With r²SCAN, we obtain for NiAs-type niobium monosulfide an electronic density of states near the Fermi level (within about 0.2 eV) of 0.662 states/eV per atom and a Fermi-surface average of v_F of 5.500 10⁵ m/s.

With LDA, we obtain for Ir3Ge (space group Fm-3m) an electronic density of states near the Fermi level (within about 0.2 eV) of 1.452 states/eV per atom and a Fermi-surface average of v_F of 2.448 10⁵ m/s.